{"compound": "cassiterite (SnO2)", "system": "vacancy-Nb pair (Va_Sn–Nb_Sn), charge -2, spin 1/2, about C1 symmetry, nucleus: Sn with 6 O at 1.94 to 2.10 Å, 4.73 Å from the atom with the most spin", "method": "PBEsol on HSE06 geometries", "Voronoi spin population of the atom [electrons]": 0.000}
{"compound": "Re", "space_group": "P63/mmc", "system": "free-standing [10-10] NW (diameter 0.77 nm), 15 atoms per repeat", "method": "RPBE on rescaled r²SCAN geometries", "remark": "this method missed its lab check on elements' work functions", "workfunction ϕ [eV]": 4.10}
{"compound": "H3PO4-assisted hydrolysis of the Si–O bond in Si(OH)3-OAl(OH)2(H2O) (aluminum silicate cluster model) in aqueous solution", "system": "3 further explicit waters, etchant at 1 mol/L, associative path", "method": "ωB97M-V/SMD//B3LYP-D4", "remark": "this method missed its lab check; includes the metal's uptake of water; the metal may hold too few waters; forms with a further bridge, which can be much lower, were left out", "product complex (PC) electronic energy relative to infinitely separated reactants [kJ/mol]": -97.1}
{"compound": "a-In–Ga–Zn–O with cation ratio In:Ga:Zn = 2:3:1", "system": "O atom (bonded to 3 Ga; 3.24 Å from the defect) at an O vacancy (charge +2; the missing O was bonded to 2 In, 1 Ga and 1 Zn; nearest metals In at 2.0 Å, Zn at 2.0 Å, In at 2.4 Å, Ga at 2.6 Å and Ga at 3.6 Å)", "method": "r²SCAN", "remark": "such values missed their lab check; a learned potential made the glass", "NQCC C_Q for ¹⁷O [MHz]": 5.53, "electric-field-gradient (EFG) asymmetry η": 0.21}
{"compound": "amorphous In-Ga mixed oxide with a molar In-to-Ga ratio of 2:1", "system": "O atom (bonded to 1 In and 2 Ga; 2.71 Å from the defect) at an O vacancy holding one H (charge -1; as H on metal; the missing O was bonded to 1 In and 2 Ga; nearest metals Ga at 1.7 Å, Ga at 1.9 Å, In at 1.9 Å, In at 3.2 Å and In at 3.3 Å)", "method": "LAK on r²SCAN geometries", "remark": "such values missed their lab check; a learned potential made the glass; it may ionize in a larger cell; metals trap two of the electrons, and in HSE06 such forms are almost never as stable as charge +1", "NQCC C_Q for ¹⁷O [MHz]": 5.24}
{"compound": "Al3Sc", "space_group": "Pm-3m", "system": "Bi atom occupying a Sc lattice site (Bi_Sc), rich limits set by the pure elements or spontaneous vacancies, ignoring other compounds", "method": "r²SCAN", "remark": "not checked against measurements", "Bi impurity formation energy in the Al-rich limit, referenced to bulk Bi [eV]": 3.12, "Bi impurity formation energy in the Sc-rich limit, referenced to bulk Bi [eV]": 5.09}
{"compound": "Mg-decorated bcc Mo Σ11(113)[1-10] symmetric tilt GB", "system": "1.01 solute atoms per nm²", "method": "GGA-PBEsol", "remark": "the same calculation in r2SCAN missed its lab check", "energy change on moving the solute from its most stable bulk Mo site to the most stable segregation site (negative if bound) [eV]": -1.10}
{"compound": "α-Al2O3", "space_group": "R-3c", "system": "Pt on Al's site, net spin 1 μB at charge -2 and 0 μB at charge -3", "method": "HSE06 + one-dimensional multiphonon theory", "remark": "one charge is never the lowest (negative U); depends on where the coupling is taken; such values missed their lab check badly, and real capture can be far faster", "electron capture cross-section σn at 300 K via direct multiphonon emission, defect charge q = -2 before capture [cm²]": 3.6e-21, "electron capture cross-section σn at 150 K via direct multiphonon emission, defect charge q = -2 before capture [cm²]": 2.3e-22, "electron capture cross-section σn at 450 K via direct multiphonon emission, defect charge q = -2 before capture [cm²]": 1.3e-20, "direct multiphonon rate coefficient for electron capture at T = 300 K into the defect with initial charge q = -2 [cm³/s]": 6.8e-14, "apparent activation energy for thermally activated electron capture, from σn(T) near 300 K, capture at charge -2 [eV]": 0.09}
{"compound": "a 2-atom Au cluster on monolayer MoTe2", "system": "lowest flat-lying form", "method": "r²SCAN+rVV10", "shortest Au-Au bond length in the cluster [Å]": 2.57, "shortest distance to a surface Te atom [Å]": 2.75, "overall charge state of the cluster from Bader charge analysis [e]": -0.32, "total Hirshfeld spin moment of the cluster [Bohr magnetons]": 0.0, "E_adh, frozen free-cluster reference (positive = bound) [eV]": 1.59}
{"compound": "rhombohedral BaTiO3", "system": "Rh atom occupying a Ti lattice site (Rh_Ti)", "method": "r²SCAN with HSE06 band edges", "remark": "a charge may not be stable; such peaks were too low in GaN", "emission maximum assuming radiative electron capture by a center of charge 0 [eV]": 1.64}
{"compound": "amorphous In-Zn mixed oxide with a molar In-to-Zn ratio of 2:1", "system": "O atom (bonded to 4 In; 2.93 Å from the defect) at an O vacancy holding one H (charge -1; as H on metal; the missing O was bonded to 3 In; nearest metals In at 1.7 Å, In at 2.3 Å, In at 2.5 Å, In at 3.0 Å and In at 3.0 Å)", "method": "LAK on r²SCAN geometries", "remark": "such values missed their lab check; a learned potential made the glass; the structure isn't a minimum in HSE06; it may ionize in a larger cell; metals trap two of the electrons, and in HSE06 such forms are almost never as stable as charge +1", "NQCC C_Q for ¹⁷O [MHz]": -2.67}
{"compound": "bare Cu(100) surface", "system": "surface Cu atom (bonded to 8 Cu, and to N of the adsorbate; 0.3 Å above the adsorbate-free surface's top heavy atom) beside intact adsorbed HfCp(NMe2)3, coverage 0.99 per nm²", "method": "r²SCAN on r²SCAN+rVV10 geometries", "ground-state q_Bader(Cu) [e]": 0.03, "QTAIM charge of Cu in the presence of the core hole, including the hole's charge [e]": 0.50}
{"compound": "wurtzite Al0.67Sc0.33N(0001) film sandwiched between two Pd(001) electrodes under short-circuit boundary conditions", "system": "8 cation planes thick, ordered alloy with zigzag chains of the rarer cation, fcc Pd strained to fit the film, abrupt single-domain model, at the interface that the polarization points toward", "method": "r²SCAN+rVV10", "remark": "not checked against measurements; the electrode is strained by up to 6.7%; an electrode reconstructed", "density of atomic contacts across the interface between film-side N and electrode-side Pd [per nm²]": 2.4, "minimum d(N–Pd) across the interface (film N, electrode Pd) [Å]": 2.39, "average N(film)–Pd(electrode) contact distance [Å]": 2.44, "density of atomic contacts across the interface between film-side Al and electrode-side Pd [per nm²]": 18.1, "minimum d(Al–Pd) across the interface (film Al, electrode Pd) [Å]": 2.48, "average Al(film)–Pd(electrode) contact distance [Å]": 2.69}
{"compound": "orthorhombic Pca2_1 HfO2:Sr (3.12% of cation sites) with compensating vacancies on 1.56% and additional uncompensated vacancies on 3.12% of the O sites", "system": "stress-free, one quasi-random Hf31SrO61 cell, uniform polarization reversal through the tetragonal structure", "method": "GGA-PBEsol", "remark": "not checked against measurements", "transition-state energy for polarization switching, relative to the initial polar state [meV per formula unit]": 64.9, "E_reversed − E_initial (dopants fixed in place) [meV per formula unit]": 38.2, "c-axis spontaneous polarization, half the polarization change on switching [μC cm⁻²]": 49.1}
{"compound": "I/Nb(110) with 3.3 I atoms nm⁻² adsorbed on the originally clean surface", "system": "0.92 nm² cell", "method": "rev-vdW-DF2//r²SCAN+rVV10", "remark": "r2SCAN+rVV10 missed its lab check on level shifts", "vacuum level relative to the Fermi level [eV]": 4.11, "shift in work function (ΔΦ) caused by the surface modification [eV]": -0.61}
{"compound": "Pca2_1 Hf0.5Zr0.5O2:(Gd,Ti) with 6.25% Gd and 3.12% Ti on the cation sublattice and 1.56% charge-compensating V_O on the O sublattice", "system": "stress-free, one quasi-random Zr15Hf14Gd2TiO63 cell, single domain, axis 1 the long one and 3 along the polarization as counted from fluorite", "method": "r²SCAN+rVV10", "remark": "functionals disagree widely", "clamped-ion piezoelectric coefficient e33 [C m⁻²]": 0.59, "ion-relaxation contribution to e33 [C m⁻²]": -1.80}
{"compound": "ZnS", "space_group": "F-43m", "system": "in tension along [110], other stresses relaxed", "method": "GGA-PBEsol", "true stress σ at a tensile strain of 15% [GPa]": 10.2, "true stress σ at a tensile strain of 17.5% [GPa]": 10.9, "true stress σ at a tensile strain of 20% [GPa]": 11.4, "true stress σ at a tensile strain of 22.5% [GPa]": 11.7, "true stress σ at a tensile strain of 25% [GPa]": 11.8, "true stress σ at a tensile strain of 27.5% [GPa]": 11.7}
{"compound": "cubic GaAs", "system": "vacancy-As pair (Va_Ga–As_Ga), charge -2, spin 1/2, about Cs symmetry, nucleus: As with 2 Ga at 2.47 Å and 1 As at 2.50 Å, 4.36 Å from the atom with the most spin", "method": "HSE", "remark": "the isotropic part lacks core polarization; in a test radical the isotropic part was over 25% off the all-electron value", "⁷⁵As isotropic hyperfine coupling constant a_iso [MHz]": -44.6, "axial hyperfine interaction parameter b for ⁷⁵As (where A∥ = a + 2b) [MHz]": 43.3}
{"compound": "otherwise Cl-covered Ge(001) with a (2×1) reconstruction", "system": "reaction SnCl4(g) → SnCl3* + Cl* (dissociative adsorption) at the two atoms of one dimer (bare Ge and bare Ge), 2.56 nm² cell", "method": "HSE06-D3(BJ)//r²SCAN+rVV10", "remark": "r2SCAN+rVV10 missed its lab check on barriers", "activation energy with respect to the adsorbed reactant [eV]": 0.15, "ETS relative to separated reactants [eV]": -0.72, "reverse reaction barrier measured from an intermediate [eV]": 1.45, "effective energy barrier (largest climb from any state to any later state on the path) [eV]": 0.15}
{"compound": "3C-SiC", "system": "native Si interstitial (Si_i), 3C polytype, charge +2, spin 1, about C3v symmetry, nucleus: Si with 4 C at 1.81 to 2.00 Å and 1 Si at 2.40 Å, 2.4 Å from the atom with the most spin, mean of 3 alike", "method": "DD-PBE0 on HSE06 geometries", "remark": "the ground state is unsure; the cell is far too small for this state", "Voronoi spin population of the atom [electrons]": 0.045}
{"compound": "the aqueous cleavage of the Y-O bond of Y(OH)F(H2O)-OY(OH)2(H2O) (a cluster model of Y2O3) by F⁻", "system": "3 further explicit waters, etchant at 1 mol/L, a path on which the metal first binds the new group", "method": "ωB97M-V/SMD//B3LYP-D4", "remark": "this method missed its lab check; in ωB97M-V/SMD it lies below a neighboring minimum, so is no barrier from that side; includes the metal's uptake of water; the metal may hold too few waters; forms with a further bridge, which can be much lower, were left out", "free-energy change from the separated reactants to the second transition state (Y–O bond scission accompanied by hydrogen transfer) at 25 °C [kJ/mol]": -54.9}
{"compound": "w-AlN", "system": "Hf atom occupying an Al lattice site (Hf_Al), charge -1, spin 1, about Cs symmetry, nucleus: Al with 4 N at 1.90 to 1.94 Å, 2.9 Å from the atom with the most spin, mean of 2 alike", "method": "DD-PBE0 on HSE06 geometries", "remark": "the ground state is unsure; the isotropic part lacks core polarization", "isotropic component of the aluminum-27 hyperfine interaction [MHz]": 9.29, "²⁷Al dipolar hyperfine coupling b (A∥ = a_iso + 2b) [MHz]": 5.01}
{"compound": "isolated slab with 6 metal-atom layers built from bulk P21/c Hf0.5Zr0.5O2 in the (-111) orientation", "system": "Hf and Zr in alternate planes, bare, doped with 1 Mg for Hf and 1 O vacancy per 44 Å² cell, dopants in the outermost cation layer", "method": "one-shot HSE06 on r²SCAN+rVV10 orbitals and geometries", "remark": "the same calculation in r2SCAN+rVV10 missed its lab check", "segregation energy from the film center, negative if favorable [eV per Mg]": -1.622}
{"compound": "CH3NH* → CH2NH* + H* on the Al-terminated D0₂₃ ZrAl3(110) surface", "method": "harmonic transition-state theory on RPBE//rev-vdW-DF2", "log10 k_fwd (s⁻¹) at 200 °C": -9.9, "log10 k_fwd (s⁻¹) at 300 °C": -6.0, "log10 k_fwd (s⁻¹) at 400 °C": -3.2, "base-10 logarithm of the per-site reverse rate constant in s⁻¹ at 300 °C and unit coverages": 3.2}